DFT results

When the reaction BuSH → SBu* + H* (by S-H scission, opening one of the surface's Si-O bonds; BuSH = butanethiol) on α-cristobalite SiO2(101) with 4.9 OCH3 per nm² (1.63 nm² cell, gas at 10 Pa) is calculated with transition-state theory on ωB97M-V//r2SCAN+rVV10 (remark: r2SCAN+rVV10 missed its lab check on sticking probabilities; with estimated vibrations), the lg(k/s⁻¹) for the reaction starting from the adsorbed state, 250 °C is -8.5.